DFT results

r²SCAN+rVV10 predicts that a polar tetragonal (P4mm) PbZr0.5Ti0.5O3(001) slab between the (001) faces of two short-circuited rhodium electrodes (16 cation planes thick, ending in (Zr,Ti)O2 below and PbO above, ordered alloy, fcc Rh strained to fit the film, single domain, polarized toward the top interface, at the interface that the polarization points away from) (remark: not checked against measurements; the electrode is strained by up to 6.0%) has a surface density of contacts between the film's Ti and the electrode's Rh of 12.6 per nm², a smallest interatomic separation between film-side Ti and electrode-side Rh of 3.00 Å and an interatomic distance averaged over Ti(film)···Rh(electrode) contacts of 3.01 Å.